Calculated properties

DFT-HSE06 run on NaGaIn2Br6 (R-3) finished: calculated minimum direct band gap = 2.767 eV, mh* (harmonic average over directions) = 2.184 m₀
DFT-r2SCAN run on GaAl3As4 (P3m1) finished: lowest zone-centre optic mode frequency (negative when imaginary) = 56.63 cm⁻¹
mBJ run on GaB2N2P (I-4m2), in the AlB2N2P lattice finished: calculated band gap Eg = 1.9 eV
HISS+SOC run on AlInGa2O4F4 (Amm2) finished: me* = 0.38 m₀
DFT-PBEsol run on Ga4AlP2As3 (R3m) finished: mh* (harmonic average over directions) = 0.146 m₀, VRH shear modulus G = 45.70 GPa, isotropic Young's modulus in the Voigt–Reuss–Hill (VRH) scheme = 114.2 GPa, elastic tensor component C11 = 145.2 GPa, elastic tensor component C12 = 45.77 GPa
AM05 run on PbSnSeS (Pmm2), +1% (100) biaxial strain finished: atomic volume = 27 Å^3/atom
DFT-PBEsol run on ScSe (P-6m2) finished: room-temperature resistivity = 51 μΩ cm
rVV10 run on PtS2Cl2 (C2/m), +2.4% strain applied along the [010] axis finished: energy relative to the unstrained structure = 3.531 meV atom⁻¹, uniaxial stress σ (positive in tension) = 2.208 GPa